First-principles data

[SCAN+rVV10] hexagonal AlAuHf (P6_3/mmc, #194), (11-20) face, slab thickness = 4.4 Å: density of states within about 0.2 eV of the Fermi level = 0.758 states/eV per atom